We ran r2SCAN+D4 on an antimony-for-cadmium substitution (site 2 of 2) in ordered Mg₀.₂Cd₀.₄Hg₀.₄Te (space group Cm) (1/6 substitution) (remark: doubtful: the moment doesn't fit the electron count, so bands are partly filled on this k-mesh) and found that its total spin magnetic moment of the cell is 0.778 Bohr magnetons and its largest single-site spin moment (m_max) is 0.283 Bohr magnetons.
We ran DD-r2SCANH on a neutral sodium vacancy (site 3 of 3) in F₃MoNa₃O₃ (space group R3) (30-atom simulation cell) and found that its total spin magnetic moment of the cell is 1 Bohr magnetons and its largest single-site spin moment (m_max) is 0.462 Bohr magnetons.
We ran PBEsol+SOC on As substituting for Te in Fr2ZnTe2 (space group C2/c) (1 in 12) and found that its total spin magnetic moment of the cell is 0.959 Bohr magnetons, its largest single-site spin moment (m_max) is 0.294 Bohr magnetons and its maximum absolute local orbital moment is 0.031 Bohr magnetons.
When O substituting for Br in Cs2PtCl2Br2 (space group Pmm2) (1 in 8) is calculated with r2SCAN+D3(BJ), the total spin magnetic moment of the cell is 1 Bohr magnetons and the largest single-site spin moment (m_max) is 0.537 Bohr magnetons.
We ran WC on a tellurium-for-iodine substitution in CsH₂I (space group Pmmn) (1/8 substitution) and found that its total spin magnetic moment of the cell is 1 Bohr magnetons and its largest single-site spin moment (m_max) is 0.812 Bohr magnetons.
We ran hybrid DFT (HSE06) on a copper-for-tin substitution in distrontium stannate (Sr₂SnO₄) (space group P4₂/ncm) (1/4 substitution) and found that its total spin magnetic moment of the cell is 1 Bohr magnetons and its largest single-site spin moment (m_max) is 0.588 Bohr magnetons.
When Zr substituting for Ta (site 2 of 2) in LuScTa2O8 (space group P2) (1 in 4) is calculated with mBJ, the total spin magnetic moment of the cell is 1 Bohr magnetons and the largest single-site spin moment (m_max) is 0.399 Bohr magnetons.
We ran DFT (r2SCAN) on a gallium-for-magnesium substitution in Au₂F₈Mg (space group P2₁/c) (1/4 substitution) and found that its total spin magnetic moment of the cell is 1 Bohr magnetons and its largest single-site spin moment (m_max) is 0.112 Bohr magnetons.
When a neutral cesium vacancy in Cl₆Cs₂KRh (space group Fm3̄m) (40-atom simulation cell) is calculated with DFT (r2SCAN), the total spin magnetic moment of the cell is 1 Bohr magnetons and the largest single-site spin moment (m_max) is 0.160 Bohr magnetons.
We ran AM05 on a neutral In vacancy (site 2 of 5) in In5Ga2P3As4 (space group Cm) (42-atom cell) (remark: doubtful: the moment doesn't fit the electron count, so bands are partly filled on this k-mesh) and found that its total spin magnetic moment of the cell is 0.561 Bohr magnetons and its largest single-site spin moment (m_max) is 0.198 Bohr magnetons.
We ran DFT (PBEsol) on a carbon-for-nitrogen substitution (site 2 of 3) in MoN₄Zn₃ (space group Pmn2₁) (1/16 substitution) and found that its total spin magnetic moment of the cell is 0.988 Bohr magnetons and its largest single-site spin moment (m_max) is 0.191 Bohr magnetons.
We ran rMS-RPBEl on an aluminum-for-tin substitution in Hf₂S₃Se₃Sn (space group P3m1) (1/4 substitution) (remark: doubtful: the moment doesn't fit the electron count, so bands are partly filled on this k-mesh) and found that its total spin magnetic moment of the cell is 0.613 Bohr magnetons and its largest single-site spin moment (m_max) is 0.026 Bohr magnetons.
When an indium-for-hafnium substitution in HfO₆RaSnSr (space group F4̄3m) (1/4 substitution) is calculated with HLE16 (remark: doubtful), the total spin magnetic moment of the cell is 0.344 Bohr magnetons and the largest single-site spin moment (m_max) is 0.034 Bohr magnetons.
When a copper-for-zinc substitution (next to 4 S) in ordered Mg₀.₅Zn₀.₅S₀.₇₅Se₀.₂₅ (space group R3m) (1/8 substitution) is calculated with EV93, the total spin magnetic moment of the cell is 1.008 Bohr magnetons and the largest single-site spin moment (m_max) is 0.391 Bohr magnetons.
We ran HSE12s on an indium-for-silicon substitution in CFe₆Si₂ (space group P6̄2m) (1/6 substitution) and found that its total spin magnetic moment of the cell is 57.99 Bohr magnetons and its largest single-site spin moment (m_max) is 3.415 Bohr magnetons.
We ran DFT (r2SCAN) on a neutral zinc vacancy (site 2 of 2) in ordered Hg₀.₅Zn₀.₅Se₀.₇₅Te₀.₂₅ (space group R3m) (32-atom simulation cell) (remark: doubtful) and found that its total spin magnetic moment of the cell is 0.222 Bohr magnetons and its largest single-site spin moment (m_max) is 0.064 Bohr magnetons.
We ran rVV10 on an antimony-for-selenium substitution (site 2 of 4) in ordered W₀.₅Mo₀.₅S₀.₅SeTe₀.₅ (space group P3m1) (1/12 substitution) (remark: doubtful) and found that its total spin magnetic moment of the cell is 0.455 Bohr magnetons and its largest single-site spin moment (m_max) is 0.058 Bohr magnetons.
We ran hybrid DFT (HSE06) on Ga substituting for W (site 1 of 2) in W2MoVTe8 (space group Pmm2) (1 in 4) and found that its total spin magnetic moment of the cell is 2.995 Bohr magnetons and its largest single-site spin moment (m_max) is 1.878 Bohr magnetons.
We ran r2SCAN+D3(BJ)-ATM on a neutral Ta vacancy in LiBa4Ta3O12 (space group Im-3m) (40-atom cell) and found that its total spin magnetic moment of the cell is 5 Bohr magnetons and its largest single-site spin moment (m_max) is 0.979 Bohr magnetons.
We ran r2SCAN+D3(BJ) on an antimony-for-sulfur substitution (next to 1 In, 2 Mg and 1 Sc) in InMgS₄Sc (space group Imma) (1/16 substitution) (remark: doubtful) and found that its total spin magnetic moment of the cell is 0.321 Bohr magnetons and its largest single-site spin moment (m_max) is 0.109 Bohr magnetons.
When a neutral aluminum-on-nickel antisite defect (site 1 of 3) in Al₂CoNi₃ (space group P4mm) (24-atom simulation cell) is calculated with SCAN (remark: doubtful), the total spin magnetic moment of the cell is 6.537 Bohr magnetons.
We ran PBEsol+D3(BJ) on a neutral zinc vacancy in ordered Cd₀.₅Zn₀.₅O (space group I4̄2d) (32-atom simulation cell) and found that its total spin magnetic moment of the cell is 1.909 Bohr magnetons and its largest single-site spin moment (m_max) is 0.323 Bohr magnetons.
We ran Hartree-Fock on an iron-for-hafnium substitution in t-hafnium(IV) oxide (12.5% Fe doping) and found that its total spin magnetic moment of the cell is 4 Bohr magnetons and its largest single-site spin moment (m_max) is 4.370 Bohr magnetons.
When Ga substituting for Ge in KGeCl3 (space group P21/m) (1 in 6) is calculated with r2SCAN+D3(BJ), the total spin magnetic moment of the cell is 1 Bohr magnetons and the largest single-site spin moment (m_max) is 0.275 Bohr magnetons.
We ran DFT (PBEsol) on a neutral iridium vacancy in AlF₆Ir (space group R3̄) (32-atom simulation cell) and found that its total spin magnetic moment of the cell is 3 Bohr magnetons and its largest single-site spin moment (m_max) is 0.493 Bohr magnetons.
When a ruthenium-for-hafnium substitution in 1T-hafnium(IV) sulfide (space group P3̄m1) (1/9 substitution) is calculated with rVV10, the total spin magnetic moment of the cell is 2 Bohr magnetons and the largest single-site spin moment (m_max) is 1.179 Bohr magnetons.
When a neutral Nb-on-Al antisite (site 1 of 4) in NbMoCoAl9 (space group P312) (36-atom cell) is calculated with hybrid DFT (HSE06) (remark: doubtful), the total spin magnetic moment of the cell is 7.542 Bohr magnetons.
We ran PBEsol+D3 on a neutral In-on-P antisite (site 5 of 5) in In2Al3P5 (space group Cm) (30-atom cell) (remark: doubtful: the moment doesn't fit the electron count, so bands are partly filled on this k-mesh) and found that its total spin magnetic moment of the cell is 0.561 Bohr magnetons and its largest single-site spin moment (m_max) is 0.168 Bohr magnetons.
When a neutral manganese vacancy in manganous carbonate (MnCO₃) (space group P2/c) (40-atom simulation cell) is calculated with DFT (PBEsol) (remark: not the ground state), the total spin magnetic moment of the cell is 33 Bohr magnetons and the largest single-site spin moment (m_max) is 4.286 Bohr magnetons.
When an oxygen-for-fluorine substitution in F₈SrY₂ (space group P4/mmm) (1/24 substitution) is calculated with r2SCAN+rVV10, the total spin magnetic moment of the cell is 1 Bohr magnetons and the largest single-site spin moment (m_max) is 0.895 Bohr magnetons.
When Li substituting for W in 2H-WSe2 (space group P63/mmc) (1 in 18) is calculated with r2SCAN+D3(BJ) (remark: doubtful: the moment doesn't fit the electron count, so bands are partly filled on this k-mesh), the total spin magnetic moment of the cell is 2 Bohr magnetons and the largest single-site spin moment (m_max) is 0.167 Bohr magnetons.
We ran r2SCAN+rVV10 on a neutral Ni vacancy in SrNi2As2O8 (space group R-3) (52-atom cell) and found that its total spin magnetic moment of the cell is 12 Bohr magnetons and its largest single-site spin moment (m_max) is 1.627 Bohr magnetons.